The point defect Cl_S in SnTi5Ag12S18 [P21] was studied in the study of a defect (r²SCAN+rVV10, against HSE06's band edges), where its defect formation energy at mid-gap under the most favorable growth conditions equals 0.20 eV.
Within the study of a defect (r²SCAN, against HSE06's band edges), the point defect H_i in AlBeHgCuTe4 [I-4] is found to have a defect formation energy at mid-gap under the most favorable growth conditions of 1.75 eV.
Within the study of a defect (r²SCAN, against HSE06's band edges), the point defect N_O in Sc2SrO4 [Cmcm] is found to have a defect formation energy at mid-gap under the most favorable growth conditions of 1.49 eV.
Within the study of a defect (r²SCAN, against HSE06's band edges, with one trapped carrier's self-interaction removed), the point defect B_Si in AlBe2GeSiN5 [Cc] is found to have a defect formation energy at mid-gap under the most favorable growth conditions of 0.69 eV.
Within the study of a defect (r²SCAN+rVV10, against HSE06's band edges, with one trapped carrier's self-interaction removed), the point defect Zn_Ga in GaMg2SbN4 [Pc] is found to have a defect formation energy at mid-gap under the most favorable growth conditions of 1.27 eV.
Interstitial F in ZnGaAlO4 [Imma] was studied in the study of a defect (r²SCAN, against HSE06's band edges), where its defect formation energy at mid-gap under the most favorable growth conditions equals 3.72 eV and its E_f(F_i) at E_F = E_VBM + E_g/2 with μ_F at its elemental value equals 0.85 eV.
Within the study of a defect (r²SCAN, against HSE06's band edges, with one trapped carrier's self-interaction removed), the point defect Mg_Sc in ScAgCl4 [Cmmm] is found to have a defect formation energy at mid-gap under the most favorable growth conditions of -0.07 eV.
Within the study of a defect (r²SCAN, against HSE06's band edges), interstitial Co in fergusonite YNbO4 [C2/c] is found to have a defect formation energy at mid-gap under the most favorable growth conditions of 1.30 eV and an E_f(Co_i) at E_F = E_VBM + E_g/2 with μ_Co at its elemental value of 1.30 eV.
Within the study of a defect (r²SCAN, against HSE06's band edges), interstitial H in CaCd3S4 [Pm-3m] is found to have a defect formation energy at mid-gap under the most favorable growth conditions of 0.81 eV.
Within the study of a defect (r²SCAN, against HSE06's band edges), interstitial H in ZnTe [F-43m] is found to have a defect formation energy at mid-gap under the most favorable growth conditions of 2.28 eV.
Within the study of a defect (r²SCAN+rVV10, against HSE06's band edges, with one trapped carrier's self-interaction removed), Li on Mg's site in Mg2ZnCrN4 [I-42m] is found to have a defect formation energy at mid-gap under the most favorable growth conditions of 1.48 eV.
Within the study of a defect (r²SCAN+rVV10, against HSE06's band edges), interstitial H in ScSiTe3 [R-3] is found to have a defect formation energy at mid-gap under the most favorable growth conditions of 1.63 eV.
Within the study of a defect (r²SCAN, against HSE06's band edges), the point defect H_i in NiBe32Te32 [R3m] is found to have a defect formation energy at mid-gap under the most favorable growth conditions of 1.73 eV.
Vanadium on the Be site in BeSi2CN2 [Cm] was studied in the study of a defect (r²SCAN, against HSE06's band edges), where its defect formation energy at mid-gap under the most favorable growth conditions equals 2.01 eV.
Within the study of a defect (r²SCAN, against HSE06's band edges), the point defect Cu_i in Al2TeO6 [P42/mnm] is found to have a defect formation energy at mid-gap under the most favorable growth conditions of 3.34 eV and an E_f(Cu_i) at E_F = E_VBM + E_g/2 with μ_Cu at its elemental value of 3.30 eV.
Within the study of a defect (r²SCAN, against HSE06's band edges), the point defect Pd_Cu in ZnCu2SiTeSe3 [Cm] is found to have a defect formation energy at mid-gap under the most favorable growth conditions of 1.60 eV.
Within the study of a defect (r²SCAN+rVV10, against HSE06's band edges), the point defect P_S in BSBr [Pca21] is found to have a defect formation energy at mid-gap under the most favorable growth conditions of 1.10 eV.
Interstitial H in B2AsP [P3m1] was studied in the study of a defect (r²SCAN+rVV10, against HSE06's band edges), where its defect formation energy at mid-gap under the most favorable growth conditions equals 2.91 eV.
The point defect P_Se in chalcopyrite CuBSe2 was studied in the study of a defect (r²SCAN, against HSE06's band edges), where its defect formation energy at mid-gap under the most favorable growth conditions equals 0.41 eV.
Within the study of a defect (r²SCAN, against HSE06's band edges, with one trapped carrier's self-interaction removed), the point defect As_Se in GaZn2RbSe3S [C2/c] is found to have a defect formation energy at mid-gap under the most favorable growth conditions of 1.05 eV and a photon energy at the acceptor emission maximum of 1.00 eV.
Within the study of a defect (r²SCAN+rVV10, against HSE06's band edges), the point defect P_S in Si2H2S3 [Pnma] is found to have a defect formation energy at mid-gap under the most favorable growth conditions of 1.35 eV.
The point defect H_i in AlCuI4 [P-42c] was studied in the study of a defect (r²SCAN, against HSE06's band edges), where its defect formation energy at mid-gap under the most favorable growth conditions equals 1.65 eV.
Within the study of a defect (r²SCAN+rVV10, against HSE06's band edges), the point defect Pd_Ag in CdAgLiSiO4 [I-4] is found to have a defect formation energy at mid-gap under the most favorable growth conditions of 2.14 eV.
Within the study of a defect (r²SCAN+rVV10, against HSE06's band edges), the point defect H_i in SnAgNaTe2 [P4/nmm] is found to have a defect formation energy at mid-gap under the most favorable growth conditions of 1.62 eV.
The point defect Cl_S in PbNa2S2 [P-3] was studied in the study of a defect (r²SCAN, against HSE06's band edges), where its defect formation energy at mid-gap under the most favorable growth conditions equals 0.16 eV.
Within the study of a defect (r²SCAN+rVV10, against HSE06's band edges), the point defect Al_Sn in chalcopyrite SnMgSb2 is found to have a defect formation energy at mid-gap under the most favorable growth conditions of 0.22 eV.
Within the study of a defect (r²SCAN, against HSE06's band edges, with one trapped carrier's self-interaction removed), the point defect Li_Zn in SnZn2SiN4 [Pc] is found to have a defect formation energy at mid-gap under the most favorable growth conditions of 1.22 eV.
The point defect P_Ge in Zn4Ba4Ge19 [R3c] was studied in the study of a defect (r²SCAN, against HSE06's band edges), where its defect formation energy at mid-gap under the most favorable growth conditions equals 0.22 eV.
The point defect Cu_Zn in cubic ZnSe was studied in the study of a defect (r²SCAN+rVV10, against HSE06's band edges, with one trapped carrier's self-interaction removed), where its defect formation energy at mid-gap under the most favorable growth conditions equals 0.12 eV.
Within the study of a defect (r²SCAN, against HSE06's band edges), the point defect H_i in perovskite HfSrS3 is found to have a defect formation energy at mid-gap under the most favorable growth conditions of 0.88 eV and a ΔE_form(H_i, q = +1) at the VBM of -0.28 eV.
Within the study of a defect (r²SCAN+rVV10, against HSE06's band edges, with one trapped carrier's self-interaction removed), the point defect H_i in In2PdI8 [C2/m] is found to have a defect formation energy at mid-gap under the most favorable growth conditions of 1.29 eV.
P on S's site in SrCuZnGaS4 [P31] was studied in the study of a defect (r²SCAN, against HSE06's band edges), where its defect formation energy at mid-gap under the most favorable growth conditions equals 1.23 eV.